Mg$_5$Cu$_3$Al (C222, #21) was studied in DFT-r2SCAN, where its cell volume per atom equals 17.0 Å³/atom.
Within r2SCAN+U, with Eu²⁺ and U = 5 eV, NaEu2ReH6 (Fm-3m) is found to have an energy position of the first unoccupied 4f state from r²SCAN+U of 9.6 eV and a top of the occupied 4f states (r2SCAN+U) of -1.0 eV.